Simulation summary

Q: What does r2SCAN give for an In atom (bonded to 6 O; 3.73 Å from the defect) at an O vacancy holding one H (charge +1; as H on metal; the missing O was bonded to 1 In, 1 Ga and 1 Zn; nearest metals Ga at 1.8 Å, Zn at 1.9 Å, In at 2.3 Å, Ga at 3.2 Å and Ga at 3.5 Å) in amorphous In-Ga-Zn-O (In:Ga:Zn = 3:2:1) (remark: not checked against measurements; a learned potential made the glass; without the cell's charged background, about 0.2 eV higher per unit of positive charge; with the core hole its sign may differ)?
A: The In 1s binding energy shift without final-state effects, relative to the In average in the defect-free film is 0.11 eV and the initial-state In 1s core-level shift (CLS) from the same atom's binding energy in the pristine structure is -0.04 eV.

Task: estimate the r2SCAN result for an In atom (bonded to 5 O; 3.85 Å from the defect) (the lower in shift of 2 such) at an O vacancy holding one H (charge +1; as H on metal; the missing O was bonded to 2 In and 1 Ga; nearest metals In at 2.0 Å, Ga at 2.0 Å, In at 2.1 Å, Ga at 3.2 Å and Zn at 3.6 Å) in amorphous In-Ga-Zn-O (In:Ga:Zn = 2:1:2) (remark: not checked against measurements; a learned potential made the glass; includes a lasting rearrangement of the glass; without the cell's charged background, about 0.2 eV higher per unit of positive charge; with the core hole its sign may differ).
Answer: In 1s binding energy shift without final-state effects, relative to the In average in the defect-free film -0.35 eV and initial-state In 1s core-level shift (CLS) from the same atom's binding energy in the pristine structure -0.14 eV

Q: What does r2SCAN give for an In atom (bonded to 4 O and 1 H; to 5 O without the defect; 1.87 Å from the defect) at an O vacancy holding two H (charge 0; as two H on metals; the missing O was bonded to 3 In and 1 Zn; nearest metals In at 1.7 Å, Zn at 2.3 Å, In at 2.4 Å, In at 2.7 Å and In at 3.6 Å) in amorphous In-Zn oxide (In:Zn = 1:3) (remark: not checked against measurements; a learned potential made the glass; with the core hole its sign may differ)?
A: The In 1s binding energy shift without final-state effects, relative to the In average in the defect-free film is 0.25 eV and the initial-state In 1s core-level shift (CLS) from the same atom's binding energy in the pristine structure is 0.19 eV.

Q: What does r2SCAN give for an In atom (bonded to 5 O; 3.60 Å from the defect) at interstitial H (charge -1; as a hydroxyl; nearest metals In at 2.8 Å, In at 2.8 Å, In at 3.0 Å, In at 3.0 Å and In at 3.2 Å) in amorphous indium-gallium oxide (2:1 In:Ga) (remark: not checked against measurements; a learned potential made the glass; metals trap two of the electrons, and in HSE06 such forms are almost never as stable as charge +1; includes a lasting rearrangement of the glass; without the cell's charged background, about 0.2 eV higher per unit of positive charge; with the core hole its sign may differ)?
A: The In 1s binding energy shift without final-state effects, relative to the In average in the defect-free film is -0.45 eV and the initial-state In 1s core-level shift (CLS) from the same atom's binding energy in the pristine structure is -0.06 eV.